Calculated properties

RbCaIrH6 in F-43m by N12 -> elastic stiffness c11 66.53 GPa, elastic stiffness c12 22.04 GPa, elastic stiffness c44 -0.13 GPa
ZnBr3 in #5 by DFT (PBEsol) -> enthalpy of formation -0.81 eV/atom
SnCaC4N4S4 in #5, constrained to the CaPbC4N4S4 lattice by PET-OMAD-S (machine-learned potential) (remark: without LO-TO splitting) -> ω_max(Γ) 2023 cm^-1
Au4HfSc in #123 by PET-MAD-S 1.6 (machine-learned potential) -> isotropic shear modulus μ (Hill approximation) 42.85 GPa, E_VRH 115.9 GPa, elastic stiffness c11 150.6 GPa, elastic stiffness c12 126.0 GPa, elastic stiffness c13 99.60 GPa, elastic stiffness c33 236.2 GPa